{"formula": "the reaction Ti(C2H5)I3* → TiI3* + C2H5* on Al-terminated γ-TiAl(110)", "xc": "rev-vdW-DF2", "remark": "this method missed its lab check", "activation barrier relative to the adsorbed reactant [eV]": 0.46}
{"formula": "alpha-Al2O3", "case": "Cr dopant on an Al site (Cr_{Al}), most favourable atomic arrangement for each defect charge", "xc": "HSE06", "remark": "not checked against measurements", "Ω_rel for q = +1 with EF at the valence-band maximum [Å³]": 1.9, "relaxation volume for q = +1, EF at the CBM [Å³]": 10.1}
{"formula": "an isolated pair of neutral Cu and Re atoms", "case": "lowest electronic state found, relative to the separate atoms", "xc": "scalar-relativistic LDA", "remark": "not checked against measurements", "interaction potential at an internuclear distance of 0.35 Å [eV]": 7655.7, "interaction potential at an internuclear distance of 0.4 Å [eV]": 5159.9, "interaction potential at an internuclear distance of 0.45 Å [eV]": 3604.8, "interaction potential at an internuclear distance of 0.5 Å [eV]": 2586.0, "interaction potential at an internuclear distance of 0.6 Å [eV]": 1374.5, "interaction potential at an internuclear distance of 0.7 Å [eV]": 741.3}
{"formula": "CH3NCH2CH adsorbate on the Ni/Si-terminated NiSi(111) facet", "xc": "r2SCAN+rVV10//rev-vdW-DF2", "remark": "the same calculation in rev-vdW-DF2 missed its lab check", "ΔE_form with CH4, NH3 and H2 gases as the energy reference [eV]": 1.68}